Calculated properties

## tetragonal Sc6Pd2GaSn3 [I4mm]
r2SCAN+D3(BJ) results
enthalpy of formation: -0.7 eV per atom

## monoclinic TlGeF2Br [P21/m]
rVV10 results
enthalpy of formation: -1.7 eV per atom

## monoclinic Ga6P5Sb [Cm]
PBEsol results
enthalpy of formation: -0.2 eV per atom

## monoclinic Sc2Ni2Si [C2/c]
r2SCAN results
enthalpy of formation: -0.7 eV per atom

## rhombohedral Ti2Ni2Zn3 [R-3m]
vdW-DF2 results
remark: doubtful: it includes the strain energy of another functional's geometry
enthalpy of formation: -0.2 eV per atom

## tetragonal Sr2Cu6As5 [I4/mmm]
rev-vdW-DF2 results
remark: doubtful: it includes the strain energy of another functional's geometry
enthalpy of formation: -0.4 eV per atom

## Y3ScAl4O12 [Pm]
SevenNet-0 (machine-learned potential) results
enthalpy of formation: -3.3 eV per atom

## tetragonal Ti2MoFe [P4/mmm]
r2SCAN results
enthalpy of formation: -0.1 eV per atom

## rhombohedral Nb2Ta3Al [R-3m]
r2SCAN results
enthalpy of formation: 0.0 eV per atom

## monoclinic Ge2Si2C [Cm]
vdW-DF3-opt1 results
remark: doubtful: it includes the strain energy of another functional's geometry
enthalpy of formation: 0.3 eV per atom

## orthorhombic TiPdAu2 [Pmmn]
TM results
remark: doubtful: it includes the strain energy of another functional's geometry
enthalpy of formation: -0.4 eV per atom

## DyAu2Al2 [P4/nmm]
PBEsol results
enthalpy of formation: -0.7 eV per atom

## monoclinic ordered Cd0.8Zn0.2Se0.2Te0.8 [Cm]
r2SCAN+D4 results
remark: doubtful: it includes the strain energy of another functional's geometry
enthalpy of formation: -0.6 eV per atom

## Cu4Zn2SnPbS8 [Pm]
PET-OMAD-S (machine-learned potential) results
enthalpy of formation: -0.4 eV per atom

## monoclinic ordered Pb2SnTe1.5Se1.5 [C2/m]
PET-OMAD-S (machine-learned potential) results
enthalpy of formation: -0.4 eV per atom

## AuPS2 [Pm], sheet, 1 layer
rev-vdW-DF2 results
enthalpy of formation: -0.1 eV per atom

## tetragonal ZrCuGe [I4/mmm]
r2SCAN+SOC results
enthalpy of formation: -0.6 eV per atom

## cubic MgPdAuZn [F-43m]
r2SCAN results
enthalpy of formation: -0.5 eV per atom

## rhombohedral ordered Cd0.8Hg0.2S0.8Se0.2 [R3m]
r2SCAN+D3(BJ) results
enthalpy of formation: -0.7 eV per atom

## orthorhombic RhCu5 [Cmmm]
HSE06 results
remark: doubtful: it includes the strain energy of another functional's geometry
enthalpy of formation: 0.0 eV per atom

## YScIrZn [F-43m]
r2SCAN results
enthalpy of formation: -0.7 eV per atom

## Pt3Cu2In [Cmmm]
r2SCAN+SOC results
remark: doubtful: it includes the strain energy of another functional's geometry
enthalpy of formation: -0.3 eV per atom

## hexagonal Mg3Y2Cu [P63/mmc]
r2SCAN+SOC results
remark: doubtful: it includes the strain energy of another functional's geometry
enthalpy of formation: -0.1 eV per atom

## tetragonal TiHfNbC3 [I4mm]
r2SCAN results
enthalpy of formation: -1.0 eV per atom

## cubic Ir4InSe8 [F-43m]
PBEsol results
enthalpy of formation: -0.3 eV per atom

## tetragonal SrPd2Si2 [I4/mmm]
r2SCAN+SOC results
remark: doubtful: it includes the strain energy of another functional's geometry
enthalpy of formation: -0.8 eV per atom

## monoclinic CaLi4AsP [P2/m]
PBEsol results
enthalpy of formation: -0.8 eV per atom

## monoclinic ordered Sc2Se1.5Te0.25S1.25 [P2/m]
MACE-MPA-0+D3(BJ) (machine-learned potential) results
enthalpy of formation: -1.8 eV per atom

## cubic PtGeTe [P213]
r2SCAN results
enthalpy of formation: -0.5 eV per atom

## monoclinic Ga3AlN3As [Pm]
PBEsol results
enthalpy of formation: -0.4 eV per atom

## triclinic ordered Al0.125In0.125Ga0.75Te0.5Se0.5 [P1]
LDA results
remark: doubtful: it includes the strain energy of another functional's geometry
enthalpy of formation: -0.4 eV per atom

## monoclinic ordered Cd0.6Zn0.4Se0.6Te0.2S0.2 [Cm]
r2SCAN results
enthalpy of formation: -0.7 eV per atom